DFT results

Au substituting for Si at the Σ13 (510)[001] symmetric tilt grain boundary in diamond-cubic Si, substituting for Si 0.3 Å from the boundary plane, charge 0, one solute atom per 1.51 nm² / r²SCAN (remark: not checked against measurements) / solute binding energy relative to a substitutional site in bulk Si, negative if bound -0.58 eV